With optPBE-vdW, we obtain for neutral fluorine at an interstitial site in SnTe (P-3m1, No. 164) (simulation box of 36 atoms) a density of states within about 0.4 eV of the Fermi level of 0.186 states/eV per atom.
With DFT (LDA), we obtain for Ge3Si7C2 (Cm, No. 8) a density of states within about 0.4 eV of the Fermi level of 0.077 states/eV per atom.
Calculations on YGa6 (P4/nbm, No. 125) with DFT-HSE06 yield a density of states within about 0.4 eV of the Fermi level of 0.131 states/eV per atom.
With r²SCAN+SOC, we obtain for Au3Cu5Sn8 (P-3m1) a density of states within about 0.4 eV of the Fermi level of 0.322 states/eV per atom.
With DFT-r2SCAN, we obtain for a neutral vanadium vacancy defect (site 2 of 4) in Hf3V8Mo (Cm, No. 8) (simulation box of 36 atoms) a density of states within about 0.4 eV of the Fermi level of 1.342 states/eV per atom.
Calculations on MgHfRhGa (F-43m) with HSEsol yield a density of states within about 0.4 eV of the Fermi level of 0.371 states/eV per atom.
With DFT-HSE06, we obtain for LaCu4P3 (P4/mmm, No. 123) a density of states within about 0.4 eV of the Fermi level of 0.278 states/eV per atom.
With DFT-r2SCAN, we obtain for Fe3NiSi4 (R3) a density of states within about 0.4 eV of the Fermi level of 0.371 states/eV per atom, a spin polarisation near the Fermi level of -29.81 % and a largest spin moment on one atom of 0.767 μB.
With vdW-DF3-opt2, we obtain for NiGa5 (I4/mcm) (remark: doubtful) a density of states within about 0.4 eV of the Fermi level of 0.266 states/eV per atom.
With DFT-PBEsol, we obtain for Ga6N5Sb (Pm) a density of states within about 0.4 eV of the Fermi level of 0.126 states/eV per atom.
Calculations on sulfur incorporated on the carbon sublattice in B1 ZrC (1/16 substitution) with DFT-HSE06 yield a density of states within about 0.4 eV of the Fermi level of 0.140 states/eV per atom.
With DFT-r2SCAN, we obtain for NbPdAu7 (Imm2, No. 44) a density of states within about 0.4 eV of the Fermi level of 0.695 states/eV per atom and an energy of mixing from NbPd8 and NbAu8 in the I4/mmm structure of -7.756 meV/atom.
Calculations on NiPtSe4 (P1, No. 1) with DFT-r2SCAN yield a density of states within about 0.4 eV of the Fermi level of 0.371 states/eV per atom.
Calculations on a neutral Y-on-In antisite (site 2 of 2) in LaYIn6 (P-6m2) (24-atom cell) with LAK yield a density of states within about 0.4 eV of the Fermi level of 0.405 states/eV per atom.
Calculations on silver incorporated on the ruthenium sublattice (site 2 of 2) in Ru3Pt5 (P4/mmm, No. 123) (8.33% Ag doping) with DFT-r2SCAN yield a density of states within about 0.4 eV of the Fermi level of 1.260 states/eV per atom.
Calculations on Sc substituting for Hf (6-fold site) in Hf3Co4Ge2Si2 (C2/m) (1 in 9) with r²SCAN+SOC yield a density of states within about 0.4 eV of the Fermi level of 0.603 states/eV per atom.
Calculations on a neutral silver vacancy defect (site 2 of 4) in Au4Ag7Sb (C2/m, No. 12) (simulation box of 36 atoms) with DFT-r2SCAN yield a density of states within about 0.4 eV of the Fermi level of 0.252 states/eV per atom.
Calculations on Fe3PtPd3Ni5 (Pm, No. 6) with MGGAC yield a density of states within about 0.4 eV of the Fermi level of 0.635 states/eV per atom, a spin polarisation near the Fermi level of -56.75 % and a largest spin moment on one atom of 3.424 μB.
With TASK, we obtain for CaLa3Pd12 (P4/mmm, No. 123) a density of states within about 0.4 eV of the Fermi level of 0.338 states/eV per atom.
Calculations on zirconium incorporated on the tantalum sublattice (site 1 of 2) in Ta3V2CN4 (P-6m2, No. 187) (1/12 substitution) with DFT-r2SCAN yield a density of states within about 0.4 eV of the Fermi level of 0.435 states/eV per atom.
With rVV10, we obtain for a neutral aluminum vacancy defect (site 2 of 2) in UNi2Al3 (Cmmm, No. 65) (simulation box of 36 atoms) a density of states within about 0.4 eV of the Fermi level of 1.000 states/eV per atom, a net spin moment of the cell of 0.000 μB and a largest spin moment on one atom of 1.662 μB.
With DFT-HSE06, we obtain for antimony incorporated on the tin sublattice (site 5 of 5) in Sn5Ge4Si (Cm, No. 8) (10% Sb doping) a density of states within about 0.4 eV of the Fermi level of 0.223 states/eV per atom.
Calculations on In2GaP2As (P-3m1, No. 164) with DFT-PBEsol yield a density of states within about 0.4 eV of the Fermi level of 0.459 states/eV per atom.
Calculations on Pt substituting for Ni in Pd3Ni3In14 (R3m) (1 in 6) with DFT-r2SCAN yield a density of states within about 0.4 eV of the Fermi level of 0.250 states/eV per atom.